Simulation summary

formula; space group; case; functional; remark; result
ScPtPdIn; F-43m; (110) surface, 4.6 Å film; MACE-MPA-0 (machine-learned potential); -; surface energy 0.99 J/m2
Hf2Fe3Sn; P6_3/mmc; (10-10) surface, 13.1 Å film; PBEsol; doubtful; magnetic moment 0.73 μB/atom